Computed values

compound	space group	case	theory	cleavage energy [J/m²]
GaTeCl	Pnnm, no. 58	nanosheet, 2L	PET-OMat-S+D3(BJ) (machine-learned potential)	0.26
antimony telluride	R-3m, no. 166	nanosheet, 1-layer-thick film	PBE+D3	0.38